Simulation summary

Formula & Symmetry & System & Theory & Remark & Result \\
\hline
reaction Ni(EtCp)2* → Ni(EtCp)* + (EtCp)* on Ni/Si-terminated NiSi(111) precovered with 2.6 Si per nm² & - & periodic surface cell of 1.54 square nanometres & rev-vdW-DF2 & DFT didn't follow the whole path & transition-state Ni–C bond length for the bond being broken 2.07 angstrom; TS imaginary mode frequency with a frozen slab (absolute value) 111 cm^-1; Bader charge on the adsorbate in the transition state (net) -0.90 e; zero-point energy contribution to the forward activation barrier -0.10 eV \\
ordered Ga$_{0.75}$Al$_{0.25}$P & No. 215 & Ag interstitial, atomically ordered alloy & DFT-r2SCAN & - & minimum Ag–P interatomic distance in charge state -1 2.32 angstrom \\
reaction Si2H6* → SiH3SiH2* + H* on Si-terminated tetragonal MoSi2(112) precovered with 3.6 (Cp) per nm² & - & periodic surface cell of 1.65 square nanometres & optB88-vdW//rev-vdW-DF2 & the same calculation in rev-vdW-DF2 missed its lab check on clean surfaces' barriers; the layer rearranges into a higher form than its reference, and a lower one may exist; the search may have missed a lower arrangement of the layer; the clean surface's cell may differ in width; it binds differently on the clean surface & change in transition-state energy from the clean surface, with both energies relative to the gas 0.70 eV \\
CuCl2(001) & - & top Cu atom (originally bonded to 4 Cl) carrying 1 tfac (the surface has 1 Cl fewer; tfac = trifluoroacetylacetonate), 1.67 nm² cell & r²SCAN+rVV10 & a lower magnetic state may exist & net Bader charge on the Cu atom 1.12 e; total Bader charge on the ligands -0.54 e; Cu atom outward displacement 1.76 angstrom; shortest surface bond of the Cu atom 2.26 angstrom; no. of Cu-surface bonds left 3 \\
polar orthorhombic (Pca21) Hf0.75Zr0.25O2 with Sr on 3.12% of the cation sites and compensating vacancies on 1.56% of the O sites & - & stress-free, one quasi-random Hf23Zr8SrO63 cell, uniform polarization reversal with oxygen crossing the cation planes, through Pbcm & DFT-PBEsol & the same calculation in r2SCAN+rVV10 missed its lab check; real films switch at far lower fields & forward-switching intrinsic E$_{c}$, from the steepest gradient of the energy–polarization path 17.7 MV/cm; ideal coercive field from the steepest point of the switching energy profile, backward 17.7 MV/cm \\
SiMe3Cl adsorbed on bare monoclinic ZrO2(001) & - & molecular adsorption, coverage 0.93 nm⁻² & ωB97M-V//r²SCAN+rVV10 & not checked against measurements; the surface is metastable, as it has a lower form; at best metastable, as a reacted form is lower in r2SCAN+rVV10; a bond of the surface opens & E$_{ads}$ (negative for stable adsorption) -1.40 eV \\
α-cristobalite SiO2(101) with 4.9 single silanols per nm² & - & Al atom (in C3H11AlNO3; bonded to H, O and N, and to O of the surface) of the adsorbed product of the step O-AlH2(NMe3)* + O3 → O-AlH(NMe3)(OOOH)* (earlier: AlH3(NMe3) binds at O-H and loses H as H2), coverage 0.61 per nm² & PBEsol ΔSCF on r²SCAN+rVV10 geometries & its lab check passed, but had no case like this; its calibration, in a metal, may not carry over; the product may have lower forms & binding energy E$_{b}$ of the aluminum 2p3/2 level with respect to the vacuum level of the surface without adsorbates (calibrated to one measured line) 79.83 eV \\
Pt(111)-supported In6 cluster & - & unreacted adsorbed state & RPBE & the same calculation in r2SCAN+rVV10 missed its lab check; a larger cell may hold a lower, longer shape & relative energy of the upright or heaped isomer with respect to the flat-lying isomer 1.08 eV \\
single Mg atom on free-standing monolayer 1H-MoSe$_{2}$ with a V_MoSe3 vacancy complex (one Mo and three neighbouring Se, cut from the upper face) & - & - & RPBE on r²SCAN+rVV10 geometries & the same calculation in r2SCAN+rVV10 missed its lab check & adsorption energy at the most stable site, relative to the isolated atom (positive = bound) 2.08 eV; transition-state energy for penetration relative to the free atom -1.77 eV; most favourable site energy, adatom on the perfect sheet taken as zero -2.07 eV; transition-state energy of through-layer migration, adatom on the pristine layer as reference -1.76 eV \\
monoclinic HfO$_{2}$(001) surface after amination, with 3.8 bridging NH$_{2}$ per nm² and 3.8 bridging OH per nm² & - & band of the Hf-Cl stretch of Cl bonded to Hf (the higher in wavenumber of 2 such; one mode per cell) at the reacting site after the step N-H* + HfCl4 → N-HfCl3* + HCl, slab model with a cell area of 1.1 nm² & DFT-PBEsol & such values missed their lab check in r2SCAN+rVV10; the product may have lower forms & harmonic wavenumber 358 cm^-1 \\
Os$_{2}$Al$_{3}$ & No. 139 & free-standing 1.88 nm thick (101) film, 31-layer slab, Al-terminated on both sides, outermost Al–Al interlayer spacing 0.59 Å before relaxation & PBEsol on rescaled r²SCAN geometries & this method missed its lab check on elements' work functions & Φ 4.00 eV \\
O vacancy with 2 added F atoms near the monoclinic HfO$_{2}$(001)/amorphous SiO$_{2}$ interface & - & d$_{int}$ = 0.6 Å (in a-SiO$_{2}$, from interface #1) & TASK & one site in one model; a metastable level in HSE06; involves a charge at which the stack's own anions bond to each other; the same calculation in HSE06 missed its lab check & (+2/+1) charge transition level above the VBM of monoclinic HfO$_{2}$ 0.36 eV \\
rutile SnO2 & P42/mnm & S on O's site, net spin 1 μB at charge +1 and 0 μB at charge 0 & DD-r²SCAN & one charge is never the lowest (negative U) & (1+/0) thermodynamic transition level above the valence band edge 1.65 eV; (1+/0) thermodynamic transition level below the conduction band edge 2.34 eV \\
4H-SiC(000-1), with one H on each top C atom, after adsorbing 24.4 O per nm² & - & removal of one surface atom as Si(g), 0.98 nm² cell & HSE06//r²SCAN+rVV10 & not checked against measurements; a rebuilt layer, which a real surface needn't reach; an upper bound; on the hexagonally stacked one of this polytype's two terraces & energy required for removal at the least strongly held site found, any ligands being taken from the surface 11.90 eV \\
non-crystalline In–Ga–Zn oxide with [In]:[Ga]:[Zn] = 1:1:2 & - & O atom (neighbours Zn at 1.90 Å (which has 4 O), Zn at 2.02 Å (4 O), In at 2.11 Å (6 O), In at 2.20 Å (6 O)), quenched structure 7, no defects & LAK ΔSCF on r²SCAN geometries & not checked against measurements; a learned potential made the glass & O 1s BE shift vs. mean O BE of the defect-free film -0.13 eV \\
RuAl(110) at a terrace F density of 4.0 per nm² & - & etch step *RuF2 + *F → RuF3(g) (the Ru is an adatom, and takes F from the terrace), in-plane supercell area: 1.00 nm2 & r²SCAN+rVV10 & not checked against measurements; a structure isn't fully relaxed; r2SCAN+rVV10's magnetism here may be an artefact; the open-shell product is less sure & reaction energy including product desorption 5.42 eV; negative of the adsorption energy of the gaseous product in its most stable adsorbed form found 5.20 eV \\
amorphous indium-gallium oxide (1:1 In:Ga) & - & O atom (neighbours Ga at 1.96 Å (which has 5 O), In at 2.17 Å (5 O), In at 2.19 Å (5 O), In at 2.37 Å (6 O); 2.93 Å from the defect) at interstitial H (charge -1; as H on metal; nearest metals In at 1.7 Å, Ga at 2.7 Å, In at 2.8 Å, Ga at 2.8 Å and Ga at 3.4 Å) & DFT-r2SCAN & not checked against measurements; a learned potential made the glass; usually not the lowest form at this charge; without the cell's charged background, about 0.2 eV higher per unit of positive charge; with the core hole its sign may differ & initial-state O 1s binding energy relative to the average for oxygen in the defect-free film 0.04 eV; initial-state O 1s core-level shift (CLS) from the same atom's binding energy in the pristine structure 0.28 eV \\
reaction Ru(CH2CHCHCH2)(PhEt)* + O* → Ru(PhEt)* + CH2CHCHCH2O* on Ru(10-15) precovered with 5.9 O per nm² & - & 1.69 nm² cell, PhEt: ethylbenzene & rev-vdW-DF2 & this method missed its lab check on clean surfaces' barriers; the layer rearranges into a higher form than its reference, and a lower one may exist; the search may have missed a lower arrangement of the layer; only an estimate, as no saddle converged; the clean surface's cell may differ in width; the clean surface's value is doubtful & change in transition-state energy from the clean surface, with both energies relative to the gas 1.81 eV \\
Si-I & - & complex formed by a C interstitial and B at a substitutional site, M$_{tot}$ = 0 μ_B at q = +1, M$_{tot}$ = 1 μ_B at q = 0 & HISS & such values missed their lab check & vertical optical ionization energy, electron to the conduction band, initial charge state 0 1.41 eV \\
gas-phase ligand exchange Cu(P(CH3)3)Cp + Al(CH3)3 → Cu(P(CH3)3)(CH3) + Al(CH3)2Cp & - & - & transition-state theory with Eckart tunneling on ωB97M-V//ωB97X-D3(BJ) & not checked against measurements; in ωB97M-V at 300 °C it's limited by the products' separation, so only an upper bound; overstated, as the saddle lies below the reactants & log₁₀ of the rate coefficient in cm³ molecule⁻¹ s⁻¹ at 100 °C in the high-pressure limit -18.2; log₁₀ of the rate coefficient in cm³ molecule⁻¹ s⁻¹ at 200 °C in the high-pressure limit -16.3; log₁₀ of the rate coefficient in cm³ molecule⁻¹ s⁻¹ at 300 °C in the high-pressure limit -15.1; log₁₀ of the rate coefficient in cm³ molecule⁻¹ s⁻¹ at 400 °C in the high-pressure limit -14.3 \\
a shorted capacitor of polar (Pca21) ZrO2 (001) between W(110) electrodes & - & 8 cation planes thick, bcc W strained to fit the film, abrupt single-domain model, polarization counted from cubic fluorite, with 1 O removed for each outermost cation at its top interface, polarized toward the top interface & r²SCAN+rVV10 & not checked against measurements; includes any change in the interface's reconstruction & formation energy of the O-deficient interface from the stoichiometric one, referenced to O$_{2}$ at 0 K without correction 4.82 eV per O removed \\
Pmc21 MgZnO$_{2}$ doped with 1.3×10^21 cm^-3 Si on Mg sites (6.25% substitution) & - & neutral dopants arranged periodically in an ordered alloy, fixed undoped r2SCAN cell, without spin-orbit interaction & LAK on r²SCAN geometries & not checked against measurements & zone-folding-corrected Fermi velocity ratio v$_{F}$(doped)/v$_{F}$(undoped band) 0.98; spectral weight of the unfolded band at the Fermi surface 91 %; relative Si weight in the band's Fermi-surface states 1.4 %; percentage contribution of the replaced atom to the undoped band at the Fermi level 0.6 % \\
oxidative addition reaction CoH(PF$_{3}$)$_{3}$ + SiH$_{4}$ → CoH$_{2}$(SiH$_{3}$)(PF$_{3}$)$_{3}$ in the gas phase & - & - & ωB97X-D3(BJ) & - & distance in the product between the formerly bonded Si and H atoms 2.16 angstrom; residual Si···H Mayer bond order in the product after cleavage of that bond 0.17; length of the newly formed Co–Si bond in the product 2.25 angstrom; product Mayer bond order for the newly created Co–Si bond 0.73; length of the newly formed Co–H bond in the product 1.47 angstrom; product Mayer bond order for the newly created Co–H bond 0.65 \\
SiGe (F-43m) at 6.25% Mn occupancy of the Ge site (1.5×10²¹ Mn atoms per cm³) & - & neutral dopants arranged periodically in an ordered alloy, fixed undoped r2SCAN cell, without spin-orbit interaction & LAK on r²SCAN geometries & not checked against measurements; its carriers are neither clearly free nor bound; the valence band edge is ill-defined & doping-induced shift of the lowest level of the split valence band edge (majority spin) -0.581 eV; spectral weight (SW) of the lowest-energy majority-spin level arising from VBM splitting 40 %; doping-induced shift of the second-lowest level of the split valence band edge (majority spin) 0.857 eV; majority-spin spectral weight of the second-lowest level of the split valence band edge 55 % \\